| compound | space group | system | functional | remark | result |
|---|---|---|---|---|---|
| Na/AlSb (110) interface | - | - | DFT (r2SCAN) | - | interface energy -1.20 J/m² |
| R-3c LaAlO3(11-20) on F-43m ZnTe(110) | - | - | r2SCAN+rVV10 with HSE06 band edges | - | valence offset (film less substrate) -3.03 eV; conduction offset (film less substrate) 0.176 eV |
| HfSc on amorphous ZrO2 | - | - | r2SCAN with HSE06 band edges | a learned potential made the glass; doubtful | hole barrier 4.30 eV |
| MnFeGa | Pnma, no. 62 | (1 1 3)-oriented surface | DFT (r2SCAN) | - | surface energy 1.81 J/m2 |
| Fd-3m ZnGa2O4(100) on Fd-3m Si(100) | - | - | r2SCAN+rVV10 | - | work of separation 2.39 J/m²; shortest distance across 1.66 Å; interface dipole 1.09 eV |
| RhSi (111)/WSe2 (0001) interface | - | - | r2SCAN+rVV10 with HSE06 band edges | this method failed a lab check: a barrier's change between two metals on one substrate | electron barrier 0.610 eV; hole barrier 0.805 eV |
| Y0.5Zr0.5O1.27N0.32 on a 4H-SiC substrate | - | - | dielectric-dependent PBE0 | a learned potential made the glass | computed insulator gap 4.50 eV |
| WTe2 (001)/Sr2NBr (10-14) interface | - | - | r2SCAN+rVV10 with HSE06 band edges | this method failed a lab check: a barrier's change between two metals on one substrate | electron barrier 2.30 eV; hole barrier 0.576 eV |
| MgZrO3 | R3c, no. 161 | - | hybrid DFT (HSE06) | - | computed least direct gap 6.46 eV; computed band gap with spin-orbit coupling 6.44 eV |
| Cmcm LaRh(010) on Fm-3m NiSi2(110), fit 2 | - | - | r2SCAN+rVV10 | - | work of separation 2.16 J/m²; shortest distance across 2.39 Å; contact potential -1.83 eV |
| film of Sr3V2O8 (01-12) on SrTiO3 (110) | - | - | r2SCAN+rVV10 | - | work of separation 1.35 J/m²; shortest distance across 2.14 Å; interface dipole -0.477 eV |
| film of VB (001) on Zr3O (10-11) | - | - | r2SCAN+rVV10 | - | work of separation 4.24 J/m²; shortest distance across 2.45 Å; contact potential 0.867 eV |
| film of Au (100) on PdS (100), fit 2 | - | - | r2SCAN+rVV10 | - | shortest distance across 2.53 Å; interface dipole 0.0133 eV |
| amorphous SiO2/HfO2 with a mixed-oxide dipole layer (50% In, 50% Th) | - | - | DFT (r2SCAN) | a learned potential made the glass | added thickness 2.78 Å; energy per cation from its crystalline oxide 0.509 eV |
| Ibam SiS2(010) on I-42d CuInS2(110) | - | - | r2SCAN+rVV10 | - | work of separation 0.160 J/m²; shortest distance across 3.28 Å; interface dipole -0.263 eV |
| film of KPrS2 (10-14) on SrTiO3 (100) | - | - | r2SCAN+rVV10 | - | work of separation 0.807 J/m²; shortest distance across 2.44 Å; interface dipole -0.253 eV |
| ML GaS contacted by Cu (111) | - | - | r2SCAN+rVV10 with HSE06 band edges | this method failed a lab check: a barrier's change between two contacts, against spectra | electron barrier 0.554 eV; hole barrier 2.72 eV |
| film of NiSi2 (111) on Ag2ZnSiS4 (010) | - | - | r2SCAN+rVV10 | this method failed a lab check: work of separation | work of separation 0.993 J/m² |
| Dy on SiGe(001) | - | - | DFT (r2SCAN) | - | interface energy -2.26 J/m² |
| Nb3Ge (111)/In2Si2O7 (010) interface | - | - | r2SCAN+rVV10 with HSE06 band edges | this method failed a lab check: a barrier's change between two metals on one substrate | electron barrier 1.26 eV; hole barrier 3.52 eV |
| film of BeSe (100) on PbZrO3 (001) | - | - | r2SCAN+rVV10 | - | work of separation 1.34 J/m²; shortest distance across 1.51 Å; interface dipole 1.86 eV |
| LiF (001) covered by Rh (111) | - | - | r2SCAN+rVV10 | - | spacing 2.76 Å |
| film of HfS2 (0001) on Bi2Se3 (0001) | - | - | r2SCAN+rVV10 | - | work of separation 0.239 J/m²; shortest distance across 3.46 Å; interface dipole 0.0692 eV |
| Li2AlF5 | Cmcm, no. 63 | - | GW (G0W0@r2SCAN) | - | computed band gap 13.23 eV |